formula  space group  system  functional  calculated band gap Eg [eV]  experimental value
wurtzite HgSe  P63mc  -  BLYP  0.00  HgSe (F-43m): band gap 0.0 eV (zero-gap material)
intermetallic MnFePtNi  Pmmm, No. 47  at p = 1.5 GPa  DFT (LDA)  0.00  -
Al₅N₂Sb₃  Cm, No. 8  -  DFT-PBEsol  0.00  -
intermetallic V₂Pb  I4/mmm, No. 139  -  DFT-HSE06  0.00  -
intermetallic TaNb₂Ni₂Al₇  Cm, No. 8  -1.5% uniaxial strain parallel to [010]  DFT-r2SCAN  0.00  -
intermetallic Nb₃ZnIn₂  P4/mmm, No. 123  -  r²SCAN+rVV10  0.00  -
C4H5BrN2O  P-1  at 2 GPa  HSE06+D3(BJ)  4.87  -
intermetallic Nb₅Fe₄Au  P4/mmm, No. 123  -  DFT-HSE06  0.00  -